{"formula": "Zr-Rh-Sn compound Zr2Rh5Sn", "sg": "Pbam, No. 55", "xc": "r2SCAN meta-GGA", "unscreened plasma energy of free electrons [eV]": 2.86, "least unscreened plasma energy over polarisations [eV]": 2.23, "lowest plasmon [eV]": 13.20, "sunlight absorbed by an opaque piece [%]": 45, "daylight through a 10 nm film [%]": 14, "width of hyperbolic range [eV]": 0.00}
{"formula": "WFeRh2", "sg": "I4/mmm", "xc": "r2SCAN meta-GGA", "unscreened plasma energy of free electrons [eV]": 5.82, "least unscreened plasma energy over polarisations [eV]": 5.69, "sunlight absorbed by an opaque piece [%]": 39, "daylight through a 10 nm film [%]": 11, "width of hyperbolic range [eV]": 0.00, "mean interband ε2 from 800 to 2500 nm": 26}
{"formula": "Mg2Rh5GaSi2 (magnesium rhodium gallium silicide)", "sg": "P4/mbm, No. 127", "xc": "r2SCAN meta-GGA", "unscreened plasma energy of free electrons [eV]": 3.27, "least unscreened plasma energy over polarisations [eV]": 2.22, "lowest plasmon [eV]": 19.59, "plasmonic quality −ε1/ε2 at 633 nm": 0.08, "sunlight absorbed by an opaque piece [%]": 45, "daylight through a 10 nm film [%]": 31}
{"formula": "Cu-Ag-Au compound CuAg4Au5", "sg": "P4/mmm, No. 123", "xc": "r2SCAN meta-GGA", "unscreened plasma energy of free electrons [eV]": 8.42, "least unscreened plasma energy over polarisations [eV]": 7.61, "plasmonic quality −ε1/ε2 at 633 nm": 4.2, "sunlight absorbed by an opaque piece [%]": 18, "daylight through a 10 nm film [%]": 57, "width of hyperbolic range [eV]": 0.00}
{"formula": "V-Mn compound V3Mn", "sg": "Cmcm, No. 63", "xc": "r2SCAN meta-GGA", "unscreened plasma energy of free electrons [eV]": 5.62, "least unscreened plasma energy over polarisations [eV]": 5.40, "lowest plasmon [eV]": 10.38, "sunlight absorbed by an opaque piece [%]": 38, "daylight through a 10 nm film [%]": 19, "width of hyperbolic range [eV]": 0.00}
{"formula": "MgHf4Ru5", "sg": "P4/mmm", "xc": "r2SCAN meta-GGA", "unscreened plasma energy of free electrons [eV]": 4.84, "lowest plasmon [eV]": 12.92, "sunlight absorbed by an opaque piece [%]": 48, "daylight through a 10 nm film [%]": 26, "width of hyperbolic range [eV]": 0.00, "mean interband ε2 from 800 to 2500 nm": 15}
{"formula": "Ir2CoSi", "sg": "Cmcm", "xc": "r2SCAN meta-GGA", "unscreened plasma energy of free electrons [eV]": 4.75, "least unscreened plasma energy over polarisations [eV]": 3.16, "sunlight absorbed by an opaque piece [%]": 43, "daylight through a 10 nm film [%]": 23, "width of hyperbolic range [eV]": 0.00, "mean interband ε2 from 800 to 2500 nm": 32}
{"formula": "Nb-W-Pt compound Nb14WPt", "sg": "Cmmm, No. 65", "xc": "r2SCAN meta-GGA", "unscreened plasma energy of free electrons [eV]": 5.76, "least unscreened plasma energy over polarisations [eV]": 5.05, "lowest plasmon [eV]": 11.24, "plasmonic quality −ε1/ε2 at 633 nm": 0.33, "sunlight absorbed by an opaque piece [%]": 31, "daylight through a 10 nm film [%]": 18}
{"formula": "Fe2CoPtN (iron cobalt platinum nitride)", "sg": "P4/mmm, No. 123", "xc": "r2SCAN meta-GGA", "unscreened plasma energy of free electrons [eV]": 3.52, "least unscreened plasma energy over polarisations [eV]": 3.36, "lowest plasmon [eV]": 19.75, "sunlight absorbed by an opaque piece [%]": 45, "daylight through a 10 nm film [%]": 23, "width of hyperbolic range [eV]": 0.00}
{"formula": "ZrAg4Zn5", "sg": "P4/mmm", "xc": "r2SCAN meta-GGA", "unscreened plasma energy of free electrons [eV]": 6.49, "least unscreened plasma energy over polarisations [eV]": 5.49, "lowest plasmon [eV]": 12.22, "plasmonic quality −ε1/ε2 at 633 nm": 1.5, "sunlight absorbed by an opaque piece [%]": 26, "daylight through a 10 nm film [%]": 40}
{"formula": "La-Ga-Sn compound La8Ga2Sn", "sg": "C2/m, No. 12", "xc": "r2SCAN meta-GGA", "unscreened plasma energy of free electrons [eV]": 2.12, "least unscreened plasma energy over polarisations [eV]": 1.85, "lowest plasmon [eV]": 10.63, "plasmonic quality −ε1/ε2 at 633 nm": 0.30, "sunlight absorbed by an opaque piece [%]": 36, "daylight through a 10 nm film [%]": 20}
{"formula": "Mg-In compound Mg3In11", "sg": "Immm, No. 71", "xc": "r2SCAN meta-GGA", "unscreened plasma energy of free electrons [eV]": 6.16, "least unscreened plasma energy over polarisations [eV]": 4.94, "lowest plasmon [eV]": 11.03, "plasmonic quality −ε1/ε2 at 633 nm": 1.6, "sunlight absorbed by an opaque piece [%]": 14, "daylight through a 10 nm film [%]": 14}